First-principles data

According to r²SCAN, bulk SnO2 (P42/mnm) in which Mo substitutes for 4.17 mol% of the Sn (dopant density 1.1×10²¹ cm⁻³) (neutral dopants in a periodic supercell, undoped r2SCAN lattice parameters, without SOC) (remark: not checked against measurements; dopant states pin the Fermi level, so the carrier count is an estimate) has a Fermi level position with respect to the conduction band edge (E_F − E_c) of 0.268 eV. At the ωB97X-D3(BJ) level, gaseous Ni(CO)2 (name: dicarbonylnickel) shows a zero point energy (ZPE) of 0.419 eV, a smallest harmonic wavenumber of 55 1/cm and a highest vibrational frequency in the harmonic approximation of 2206 1/cm. At the ωB97M-V/SMD//B3LYP-D4 with 12 explicit outer waters level, the [Cu(SO4)(H2O)5] species in an aqueous medium (octahedral, doublet, ligand bound by 1 sulfuryl O; ligand, in any protonation state: sulfate) shows a total IAO charge on the outer water molecules of 0.20 e. According to rev-vdW-DF2, W(CH2)(CH3)5(a) → W(CH3)5(a) + CH2(a) on the tungsten (110) surface (remark: a lower path, on which other bonds change too, may exist; a reactant or product has no intact minimum) has a d(W–C) at the transition state for the bond being cleaved of 2.79 Å, a magnitude of the imaginary frequency at the transition state in the rigid-slab approximation of 93 1/cm and a total net Bader charge of the adsorbed species in the TS geometry of -1.83 e. According to optB88-vdW//r²SCAN+rVV10, the reaction PhNMe2 → C8H10N* + H* (by C-H scission; PhNMe2 = N,N-dimethylaniline) on bare Ru(0001) (1.01 nm² cell) (remark: not checked against measurements) has an energy change of reaction from isolated reactants to adsorbed products of -2.95 eV. At the transition-state theory with Eckart tunneling on r²SCAN-D4//ωB97X-D3(BJ) level, the gas-phase abstraction Ru(EtCp)(dmpd) + H → Ru(CH3C(CH2)CHC(CH2)CH2)(EtCp) + H2 (dmpd: 2,4-dimethylpentadienyl) (remark: not checked against measurements) shows a log10 rate constant (cm3 molecule-1 s-1, 100 °C, high-P limit) of -10.5, a log10 rate constant (cm3 molecule-1 s-1, 200 °C, high-P limit) of -10.5, a log10 rate constant (cm3 molecule-1 s-1, 300 °C, high-P limit) of -10.5 and a log10 rate constant (cm3 molecule-1 s-1, 400 °C, high-P limit) of -10.5. According to LDA, wurtzite AlN with B on 16.7% of the cation sites ((0001) film at -1% biaxial strain, one quasi-random Al40B8N48 cell, uniform polarization reversal through the layered hexagonal structure) has a spontaneous polarization P_s (half the switched charge along c) of 149.5 μC/cm². At the rev-vdW-DF2 level, the reaction AlH3(N(CH3)3)* → AlH2(N(CH3)3)* + H* on Mo(110) precovered with 5.3 Br per nm² (supercell area of 1.12 nm²) (remark: the layer rearranges into a higher form than its reference, and a lower one may exist) shows a d(Al–H) at the transition state for the bond being cleaved of 2.32 Å, a magnitude of the imaginary frequency at the transition state in the rigid-slab approximation of 369 1/cm, a total net Bader charge of the adsorbed species in the TS geometry of 0.04 e and a zero-point energy contribution to the forward activation barrier of -0.05 eV. According to r²SCAN+rVV10, wurtzite-type AlN with calcium substituted on 33.3% and vanadium on 16.7% of the cation sites (zero stress, one Al24Ca16V8N48 special quasirandom structure (SQS)) (remark: not checked against measurements) has a lattice constant a of 3.322 Å and a c-axis lattice parameter of 5.334 Å. According to PBEsol + defect scattering theory, off-center C on the Si site in cubic rhodium monosilicide (space group P213, no. 198) (remark: not checked against measurements; only the initial slope, as a whole at.% may add far less) has a specific residual resistivity (dilute limit) of 89.0 μΩ cm per at.%. At the PBEsol + dilute-defect thermodynamics level, the Al self-interstitial in cubic Al2Sc (space group Fd-3m, no. 227) (Al-Al split interstitial at an Al site, axis close to ⟨01-1⟩) (remark: not checked against measurements) shows an effective defect formation energy E_f,eff from the local Arrhenius slope of concentration at 300 °C, stoichiometric compound of 3.77 eV, an apparent activation energy of defect formation at 300 °C for a 0.2 at.% Al excess of 3.29 eV and an apparent activation energy of defect formation at 300 °C for a 0.2 at.% Sc excess of 4.24 eV. At the RPBE-D3//r²SCAN+rVV10 level, atomic N adsorbed on fluorinated rutile SnO2(110), with 4.7 terminal F and 4.7 bridging F per nm² (surface coverage 0.78 /nm²) (remark: not checked against measurements; depends on the slab's thickness; at best metastable, as a reacted form is lower in r2SCAN+rVV10) shows an E_ads (negative for stable adsorption) of -0.07 eV and an E_ads (vs. ½ N2) of 4.99 eV. At the ωB97M-V/C-PCM//B3LYP-D4 level, the splitting of the silicon model compound Si(SiH3)2(OH)-SiH3 at the Si-Si bond by HF in water (no further explicit waters, etchant at 1 mol/L, direct path with no adduct) (remark: this method missed its lab check) shows a ΔG of the reactant complex vs. separated reactants (25 °C) of 4.6 kJ/mol, a Gibbs energy of the transition state relative to the separated reactants (Si-F forms, Si-Si breaks and H transfer, 25 °C) of 163.1 kJ/mol and a ΔG of the product complex vs. separated reactants (25 °C) of -106.6 kJ/mol. According to r²SCAN-D4//ωB97X-D3(BJ), gaseous SiHMeCl2 (name: dichloro(methyl)silane) (remark: this method's mean absolute error is over its lab check's limit; the ion is at best metastable) has an electron affinity (adiabatic) of 0.22 eV. At the transition-state theory on CCSD(T)//PBE0-D3(BJ) level, the gas-phase reaction HfCl4 + HF → HfFCl3 + HCl (remark: not checked against measurements; the reactants first form a complex; the barrier from the reactants' complex may be much higher) shows a log10 of the pseudo-first-order rate coefficient (s⁻¹) at 200 °C under 100 Pa of the co-reactant of 2.7, a log10 of the pseudo-first-order rate coefficient (s⁻¹) at 300 °C under 100 Pa of the co-reactant of 2.9 and a log10 of the pseudo-first-order rate coefficient (s⁻¹) at 400 °C under 100 Pa of the co-reactant of 3.0. According to r²SCAN+rVV10, the reaction Si-O + NH3 → Si-NH2 + H-O of one molecule with one Si-O bond in fluorosilicate glass (SiOF) with 7% F (modelled as Si36F8O68) (at one 1.61 Å bond picked for a low transition state, with the attacked Si bonded to 1 F and 3 O, and the leaving O to 2 Si at an angle of 135° to the bond, in the product) (remark: the glass is a bond-switching model) has a Si–O distance (attacked atom to leaving atom) of 2.82 Å, a d(Si–N) between the attacked atom and the N from the molecule of 1.67 Å, an interatomic distance between the reacting molecule's N and the migrating H of 3.01 Å and a distance of the transferred hydrogen atom from the leaving oxygen atom of 0.97 Å. According to ωB97X-D3(BJ), the bimolecular oxidative-addition reaction between PtCl2(CO)2(g) and HCl(g) producing PtHCl3(CO)2(g) has a Hirshfeld charge of the platinum atom in the product of 0.45 e. According to transition-state theory on r²SCAN+rVV10, HfCl4 adsorbed on a full inhibitor layer of acetylacetone (enol) (bound by Hacac + OH* → C5H7O2* + H2O; 3.1 per nm²) on amorphous Ta2O5 with 4.7 OH per nm² (1.27 nm² cell) (remark: not checked against measurements; one patch of a glass that a learned potential made; the slab has a lower form; with estimated vibrations) has an E_a(molecular desorption, 250 °C) in the Arrhenius rate law of 1.87 eV, a log10 of the prefactor of molecular desorption in s⁻¹ at 250 °C of 17.9, a log10(k_des/s⁻¹) for molecular desorption at 150 °C of -4.5, a log10(k_des/s⁻¹) for molecular desorption at 250 °C of -0.2 and a log10(k_des/s⁻¹) for molecular desorption at 350 °C of 2.7. At the ωB97M-V/SMD//B3LYP-D4 with no outer waters level, the aqueous conversion of [ZnF(H2O)5]⁺ (octahedral, singlet) to [ZnF(H2O)3]⁺ (tetrahedral, singlet) (balanced with H2O(l)) (remark: not checked against measurements) shows a ΔG° at 25 °C of 14.9 kJ/mol. At the HSE06+rVV10 on r²SCAN+rVV10 geometries level, one Hf atom on free-standing pristine monolayer 1T-ZrS2 (remark: not checked against measurements) shows a through-sheet diffusion barrier from where the atom lands of 2.22 eV. According to rev-vdW-DF2, an ordered monolayer of the thiol C2H6S (R-SH → RS* + ½ H2, R = ethyl) on pristine Cu(100) (remark: not checked against measurements; without the metal adatoms that real thiolates bind; a small difference, which magnifies errors) has a reaction energy ΔE_r per molecule inserted into the monolayer (from 3.94 to 4.51 molecules/nm², negative if downhill) of -1.4 eV and a reaction energy ΔE_r per molecule inserted into the monolayer (from 4.51 to 5.26 molecules/nm², negative if downhill) of -1.3 eV. At the ωB97M-V//ωB97X-D3(BJ) level, gaseous NbI4 (name: niobium tetraiodide) (remark: not checked against measurements; unsure, as CCSD(T) disagrees) shows a vertical IE of 7.41 eV and an adiabatic IE of 7.41 eV. According to RPBE-D3//r²SCAN+rVV10, SiH3(NMe2) adsorbed on a free monolayer of h-BN (molecular adsorption, coverage 0.74 nm⁻²) (remark: not checked against measurements) has an E_ads (negative for stable adsorption) of -0.41 eV. According to GGA-PBEsol, tetragonal Ta2Se8I (space group I422, no. 97) (r2SCAN-relaxed structure) (remark: without dispersion, so weakly bound layers or chains may lie too far apart) has a mean Fermi velocity v_F of 4.90 ×10⁵ m/s. At the r²SCAN+rVV10 level, the reaction Mo(CO)6 → MoC6O6* (in which its C bonds to the surface's O) on hydroxylated m-ZrO2(-111) with 4.5 bridging OH/nm² (surface cell area 1.33 nm²) (remark: not checked against measurements) shows an energy change of reaction from isolated reactants to adsorbed products of -0.63 eV. According to transition-state theory on r²SCAN+rVV10, the reaction [C6H6N]* + MoCl5 → Cl* + [C6H6N]MoCl4 at a full inhibitor layer of aniline (bound by aniline → C6H6N* + H*; 4.5 per nm²) on bare C54-TiSi2(001) (1.57 nm² cell, gas at 10 Pa) (remark: not checked against measurements; from a constrained structure, not a true saddle; the adsorbed precursor is ionized, so this holds only at about one per cell; the slab has a lower form; with estimated vibrations) has a log10(net TOF / s⁻¹) at 250 °C, without competing reactions of -9.2, a log10(net TOF / s⁻¹) at 400 °C, without competing reactions of -7.2 and a log10(net TOF / s⁻¹) at 550 °C, without competing reactions of -6.0. According to rev-vdW-DF2, RuCp2 adsorbed on Al-terminated RuAl(100) precovered with 5.0 C2H5 per nm² (supercell area of 1.61 nm²) has a length of the longest Ru-C bond within the adsorbed species of 2.19 Å and a r(C–C) within the adsorbate of 1.43 Å. At the r²SCAN-D4//ωB97X-D3(BJ) level, the gas-phase dissociative electron attachment e⁻ + Zr(MeCp)2Me → Zr(MeCp)Me⁻ + MeCp (remark: not checked against measurements; a ground state's spin is unsure) shows a thermodynamic threshold energy at 0 K of 3.86 eV. At the ωB97M-V//ωB97X-D3(BJ) level, the gas-phase dissociation SeMeBr → SeMe + Br (remark: not checked against measurements) shows a BDE at 0 K of 2.08 eV. At the ωB97M-V//ωB97X-D3(BJ) level, gaseous IrCl3Br (name: bromotrichloroiridium) shows an Ir 5d weight in the excess-electron MO of the relaxed anion of 64 %, a Cl 3p weight in the excess-electron MO of the relaxed anion of 26 %, a Br 4p weight in the excess-electron MO of the relaxed anion of 9 % and a root-mean-square orbital radius r_rms of the excess electron (relaxed anion) of 1.8 Å. According to r²SCAN, HfRuP (space group P-62m) (remark: not checked against measurements; the lattice has imaginary phonons at 295 K in one or more functionals) has a ballistic conductance per unit area across the (0001) plane of 0.724 ×10¹⁵ S/m², a ballistic conductance per unit area across the (10-10) plane of 0.279 ×10¹⁵ S/m², a ballistic conductance per unit area across the (11-20) plane of 0.280 ×10¹⁵ S/m², a ballistic conductance per unit area across the (10-11) plane of 0.632 ×10¹⁵ S/m² and a mean ballistic G/A, averaged over all planes of 0.471 ×10¹⁵ S/m². At the r²SCAN level, W64B20N16 in the amorphous state (non-spin-polarized) (remark: not checked against measurements; a learned potential made the glass; rough, from one cell) shows a bulk modulus of 290 GPa.